First-principles data

When double perovskite lanthanum magnesium titanate is calculated with an independent-particle absorption spectrum (r2SCAN, shifted to HSE06's gap), the calculated height of the onset of absorption above the band gap is 0.14 eV, the birefringence at 589 nm is 0.027 and the refractive index at 589 nm is 2.15.

When monoclinic strontium yttrium niobate [P2$_{1}$/c] is calculated with an independent-particle absorption spectrum (r2SCAN, shifted to HSE06's gap), the calculated height of the onset of absorption above the band gap is 0.20 eV, the birefringence at 589 nm is 0.010 and the refractive index at 589 nm is 2.05.

When SnTe [Pnma] (gap: HSE06, wavelength: 589, thickness: 500) is calculated with an independent-particle absorption spectrum (r2SCAN+rVV10, shifted to HSE06's gap), the calculated height of the onset of absorption above the band gap is 0.69 eV, the refractive index at 589 nm is 5.71 and the birefringence at 589 nm is 0.690. Experimentally, SnTe (Fm-3m) has a refractive index of 6.5 (at 1000 nm, 298 K).

When trigonal Pb$_{2}$(BO$_{3}$)Br [P321] (gap: own, wavelength: 589, thickness: 500) is calculated with r²SCAN, the calculated height of the onset of absorption above the band gap is 0.11 eV, the calculated Kane energy of the transition across the least direct gap is 1.00 eV, the refractive index at 589 nm is 2.15 and the birefringence at 589 nm is 0.029.

When monoclinic tungsten trioxide [P2$_{1}$/c] (gap: own, wavelength: 589, thickness: 500) is calculated with r²SCAN, the calculated height of the onset of absorption above the band gap is 0.56 eV, the calculated Kane energy of the transition across the least direct gap is 0.00 eV, the refractive index at 589 nm is 2.39 and the birefringence at 589 nm is 0.185. Experimentally, WO3 (phase not stated) has a refractive index of 2.27 (film, at 550 nm, sputtered at -150 V substrate bias, weakly crystalline).

When tetragonal CuGaGeTe$_{4}$ [I-4] is calculated with an independent-particle absorption spectrum (r2SCAN, shifted to HSE06's gap), the calculated height of the onset of absorption above the band gap is 0.52 eV, the birefringence at 589 nm is 0.173 and the refractive index at 589 nm is 3.73.

When monoclinic Mg$_{3}$Te$_{2}$Se [Cc] is calculated with an independent-particle absorption spectrum (r2SCAN, shifted to HSE06's gap), the calculated height of the onset of absorption above the band gap is 0.09 eV, the birefringence at 589 nm is 0.002 and the refractive index at 589 nm is 2.35.